Simulation summary

An O atom (bonded to 2 Ga and 1 Zn; 2.80 Å from the defect) at an O vacancy holding two H (charge 0; as two H on metals; the missing O was bonded to 1 Ga and 2 Zn; nearest metals Ga at 1.8 Å, Zn at 2.0 Å, Zn at 2.1 Å, Zn at 2.8 Å and Zn at 3.7 Å) in amorphous Ga-Zn oxide (Ga:Zn = 1:1) was studied in DFT-r2SCAN (remark: not checked against measurements; a learned potential made the glass; with the core hole its sign may differ), where its initial-state O 1s binding-energy shift (relative to its element's mean in the defect-free film) equals -0.12 eV and its initial-state O 1s binding-energy shift (relative to the same atom without the defect) equals -0.07 eV.
Within DFT-r2SCAN, an O atom (bonded to 1 In, 1 Ga and 1 Zn; 3.30 Å from the defect) at an O vacancy with one H 2.7 Å away (charge -1; as H on metal; the missing O was bonded to 2 In and 1 Zn; the metals nearest to the vacant site are Zn at 1.7 Å, In at 1.7 Å, In at 2.3 Å, Zn at 3.2 Å and In at 3.3 Å) in a-InGaZnO4 at a low density of 5.53 g/cm³ (remark: not checked against measurements; a learned potential made the glass; metals trap two of the electrons, and in HSE06 such forms are almost never as stable as charge +1; without the cell's charged background, about 0.2 eV higher per unit of positive charge; with the core hole its sign may differ) is found to have an initial-state O 1s binding-energy shift (relative to its element's mean in the defect-free film) of -0.31 eV and an initial-state O 1s binding-energy shift (relative to the same atom without the defect) of -0.13 eV.
Within DFT-r2SCAN, an O atom (bonded to 4 In; 3.49 Å from the defect) at interstitial H (charge -1; as a hydroxyl; nearest metals In at 2.5 Å, In at 2.6 Å, In at 2.7 Å, Ga at 2.8 Å and Ga at 3.1 Å) in indium gallium oxide (amorphous, 2 In per 1 Ga) (remark: not checked against measurements; a learned potential made the glass; metals trap two of the electrons, and in HSE06 such forms are almost never as stable as charge +1; includes a lasting rearrangement of the glass; without the cell's charged background, about 0.2 eV higher per unit of positive charge; with the core hole its sign may differ) is found to have an initial-state O 1s binding-energy shift (relative to its element's mean in the defect-free film) of 0.57 eV and an initial-state O 1s binding-energy shift (relative to the same atom without the defect) of 0.37 eV.